## Cu2ZnSiTe2S2 (C2), P on Si's site
r²SCAN with HSE06 band edges results
PL band width W(300 K) for hole capture by the 0 state: 0.30 eV